Calculated properties

Q: What does BLYP give for a (001) slab of BiAuAs (P2$_{1}$3) (13.1 Å thick film)?
A: The electronic density of states near the Fermi level (within about 0.2 eV) is 0.394 states/eV per atom.

Task: estimate the HISS result for a (100) slab of AgFrF$_{5}$ (C2/m) (13.3 Å thick film).
Answer: electronic density of states near the Fermi level (within about 0.2 eV) 0.059 states/eV per atom

Task: estimate the BLYP result for the (11-20) surface of BaAgF6 (R-3m) (7.5 Å film).
Answer: electronic density of states near the Fermi level (within about 0.2 eV) 0.514 states/eV per atom

Task: estimate the DFT (PBEsol) result for a (010) slab of ordered Rb$_{0.5}$K$_{0.5}$N$_{2}$ (C2/m) (6.7 Å thick film).
Answer: electronic density of states near the Fermi level (within about 0.2 eV) 0.663 states/eV per atom

Task: estimate the r2SCAN+rVV10 result for a (100) slab of Cu$_{2}$Mg$_{5}$Ca (Immm) (10.2 Å thick film) (remark: doubtful).
Answer: electronic density of states near the Fermi level (within about 0.2 eV) 0.604 states/eV per atom

Q: What does HSEsol give for a (10$\bar{1}$0) slab of Ni$_{8}$Co$_{3}$Fe (P$\bar{3}$1m) (3.7 Å thick film) (remark: doubtful: the cells may be in different spin or electronic states, so their differences needn't come from the stated change)?
A: The electronic density of states near the Fermi level (within about 0.2 eV) is 0.220 states/eV per atom, the spin polarization near the Fermi level is 9.59 % and the highest spin magnetic moment among all atomic sites is 3.325 μ_B.

Q: What does DFT (PBEsol) give for a (110) film of Zn$_{2}$CuTa (ca. 8 Å thick)?
A: The electronic density of states near the Fermi level (within about 0.2 eV) is 0.450 states/eV per atom.

Task: estimate the vdW-DF-C09 result for the (110) surface of Fe3CoNi (P4mm) (6.9 Å film).
Answer: electronic density of states near the Fermi level (within about 0.2 eV) 1.189 states/eV per atom, spin polarization near the Fermi level -50.45 % and highest spin magnetic moment among all atomic sites 2.968 μ_B

Q: What does DFT (PBEsol) give for a (11$\bar{2}$0) slab of Zr$_{4}$CN$_{3}$ (P$\bar{3}$m1) (8.0 Å thick film)?
A: The electronic density of states near the Fermi level (within about 0.2 eV) is 0.595 states/eV per atom.

Q: What does HSEsol give for a sheet of MoTaS$_{2}$Se$_{2}$ (P2/m) (2 monolayers)?
A: The electronic density of states near the Fermi level (within about 0.2 eV) is 0.327 states/eV per atom.

Task: estimate the vdW-DF2 result for Sn$_{2}$RuLa$_{6}$ (P$\bar{6}$2m).
Answer: electronic density of states near the Fermi level (within about 0.2 eV) 1.277 states/eV per atom

Task: estimate the DFT (r2SCAN) result for Ir5Rh4Co (P4/mmm).
Answer: electronic density of states near the Fermi level (within about 0.2 eV) 1.112 states/eV per atom, spin polarization near the Fermi level -2.95 % and highest spin magnetic moment among all atomic sites 1.926 μ_B

Q: What does r2SCAN+SOC give for the (10-11) surface of Pt3Ag2 (R-3m) (7.2 Å film)?
A: The electronic density of states near the Fermi level (within about 0.2 eV) is 0.969 states/eV per atom.

Q: What does DFT (r2SCAN) give for PtY$_{2}$Si (Amm2)?
A: The electronic density of states near the Fermi level (within about 0.2 eV) is 0.578 states/eV per atom and the avg. Fermi velocity v$_{F}$ is 3.324 10⁵ m/s.

Task: estimate the DFT (r2SCAN) result for a (100) slab of W$_{3}$Si$_{4}$ (I4/mmm) (6.3 Å thick film).
Answer: electronic density of states near the Fermi level (within about 0.2 eV) 0.611 states/eV per atom

Task: estimate the r2SCAN+rVV10 result for a (001) slab of V$_{3}$Ti (Cmcm) (8.4 Å thick film).
Answer: electronic density of states near the Fermi level (within about 0.2 eV) 1.403 states/eV per atom